compound; space group; case; method; remark; electron effective mass m* [m_0]
ordered Sn0.5Ge0.5Bi2Te4; Cm; -; vdW-DF2; doubtful: the gap is so narrow that the bands may be inverted; 0.22
AlGaSc2YN5; Cm; -; DFT (PBE); -; 0.37
SnTiSi2O8; P3; -; DFT (PBE); doubtful; 5.20
SnSi2C3; Imm2; -; DFT-LDA; -; 0.29
ZnBe3S2Te2; R3m; -; DFT (PBEsol); -; 0.25
TiZrHfS6; R3; -; r2SCAN+D3(BJ); -; 0.70
FeScO3; R32; -; DFT (PBE); not the ground state; 4.34
zinc thiogallate; R-3m; 2D form, 1-layer; PBE+D3(BJ); -; 0.20
MgIn2Se4; R-3m; sheet, 1 layer; PBEsol+D3; -; 0.16
CsRb5O2Br2; I4/mmm; -; DFT (PBE); -; 0.31
ordered Cs2LiIn0.5Ga0.5Cl6; I4/mmm; -; PW91; -; 0.63
Ca2TiSnO6; P4/mmm; -; vdW-DF-C09; doubtful; 1.68
Sn4TeS3Se4; P3m1; -; optB86b-vdW; -; 0.36
Sc3InYN5; Cm; -; DFT (PBEsol); -; 0.37
CaCrO4; I41/amd; -; r2SCAN meta-GGA; -; 1.41
ordered Ga0.6Al0.4Sb; Imm2; -; DFT (PBE); doubtful: the gap is so narrow that the bands may be inverted; 0.02
ZnCdP2O7; C2; -; DFT (PBE); -; 0.41
ordered In0.2Ga0.4Al0.4P; R3m; -; vdW-DF2; -; 0.14
PtSnS4; C2/m; -; PBE+D3(BJ); -; 0.94
GeSb2SeTe3; R3m; -; DFT-LDA; doubtful: the gap is so narrow that the bands may be inverted; 0.14
platinum disulfide; P-3m1; 2D form, 5-layer stack; r2SCAN meta-GGA; -; 0.37
WCu2S2Se2; Fmm2; -; rSCAN; -; 1.17
ordered Hf0.25Zr0.75Se2; P-3m1; -; GLLB-SC; -; 0.49
SiGe5C6; P31m; -; GFN1-xTB (tight binding); -; 0.35
Sb8TeSe4S7; Pm; -; DFT-LDA; -; 0.31
Al6GaYIn4N12; P1; -; DFT (PBEsol); -; 0.20
ordered In0.2Al0.8Sb; Imm2; -; vdW-DF-cx; -; 0.06
Sn2ZrSe3S3; -; 2D form; rSCAN; -; 0.57
BiSbSe2Te; C2/m; -; vdW-DF-cx; doubtful: the gap is so narrow that the bands may be inverted; 0.11
ScYLa2O6; Cm; -; r2SCAN meta-GGA; -; 1.82
GeSiS2O2; C2; -; DFT (PBEsol); -; 0.75
LiGeTaO5; Pnma; -; DFT (PBE); doubtful; 1.61